compound & space group & case & theory & remark & energy of formation [eV] \\
\hline
Sr-Pd-Ga compound SrPd2Ga & P63/mmc, hexagonal & H_{i} (q = 0), 32-atom supercell, referenced to the pure elements & r2SCAN+SOC & - & -0.49 \\
cobalt nickel vanadium sulfide Co4NiVS8 & R3m, rhombohedral & Vac_{S} (q = 0) (next to 4 Co), 28-atom supercell, referenced to the pure elements & r2SCAN meta-GGA & doubtful & 2.61 \\
Ge2 Si5 Sn5 & P1, triclinic & V_{Si} (q = 0) (next to 2 Ge, 1 Si and 1 Sn), 24-atom supercell, referenced to the pure elements & r2SCAN meta-GGA & doubtful & 1.26 \\
yttrium scandium selenide YScSe2 & R3m, rhombohedral & V_{Y} (q = 0), 28-atom supercell, referenced to the pure elements & r2SCAN+SOC & doubtful: it includes the strain energy of another functional's geometry & 1.42 \\
Sr-Pd-Ag-Bi compound Sr2Pd3AgBi4 & P-4m2, tetragonal & Ag_{i} (q = 0), 30-atom supercell, referenced to the pure elements & r2SCAN+D3(BJ)-ATM+SOC & doubtful: it includes the strain energy of another functional's geometry & 0.80 \\
Ca-Ir-Ga compound Ca3Ir2Ga & R-3c, rhombohedral & Ir_{i} (q = 0), 24-atom supercell, referenced to the pure elements & r2SCAN meta-GGA & - & 0.06 \\
Zr-Fe-Sn compound Zr6FeSn2 & P-62m, hexagonal & Sn_{i} (q = 0), 27-atom supercell, referenced to the pure elements & DFT (PBEsol) & - & 1.91 \\
La-In-Al compound LaInAl & Pnma, orthorhombic & In_{La} (q = 0), 24-atom supercell, referenced to the pure elements & HSE06 hybrid DFT & doubtful: it includes the strain energy of another functional's geometry & 2.22 \\
cadmium mercury sulfide Cd2HgS3 & Cm, monoclinic & V_{Cd} (q = 0) (site 2 of 4), 36-atom supercell, referenced to the pure elements & r2SCAN meta-GGA & - & 4.29 \\
Ba2AgIn3Sn4 & P-4m2 & neutral In vacancy (4-fold site), 30-atom cell, from the pure elements & HSE06 hybrid DFT & doubtful: it includes the strain energy of another functional's geometry & 0.08 \\
Sr-Au-In compound Sr2AuIn7 & P4mm, tetragonal & N_{i} (q = 0), 30-atom supercell, referenced to the pure elements & DFT (PBEsol) & - & 0.64 \\
Cr-Ag compound CrAg7 & Fm-3m, cubic & V_{Ag} (q = 0) (next to 12 Ag), 32-site supercell, μ_Cr at the Cr-rich limit & PET-OMat-S (machine-learned potential) & - & 0.96 \\